Computed values

r²SCAN predicts that BaMg2Sn2 [P4/nmm] has an imaginary dielectric function ε_2 (interband only) at 0.5 eV of 13, an imaginary dielectric function ε_2 (interband only) at 0.75 eV of 7.3, an imaginary dielectric function ε_2 (interband only) at 1 eV of 7.2, an imaginary dielectric function ε_2 (interband only) at 1.25 eV of 12, an imaginary dielectric function ε_2 (interband only) at 1.5 eV of 14 and an imaginary dielectric function ε_2 (interband only) at 2 eV of 22.
r²SCAN gives Ir3CuGa4 [I4/mmm] an imaginary dielectric function ε_2 (interband only) at 0.5 eV of 32, an imaginary dielectric function ε_2 (interband only) at 0.75 eV of 38, an imaginary dielectric function ε_2 (interband only) at 1 eV of 29, an imaginary dielectric function ε_2 (interband only) at 1.25 eV of 28, an imaginary dielectric function ε_2 (interband only) at 1.5 eV of 35 and an imaginary dielectric function ε_2 (interband only) at 2 eV of 22.
r²SCAN predicts that Pt9AgZn2 [P4/mmm] has an imaginary dielectric function ε_2 (interband only) at 3 eV of 11 and an imaginary dielectric function ε_2 (interband only) at 5 eV of 4.6.
r²SCAN gives Sc2CuAl [P4/mmm] an imaginary dielectric function ε_2 (interband only) at 3 eV of 9.7 and an imaginary dielectric function ε_2 (interband only) at 5 eV of 9.6.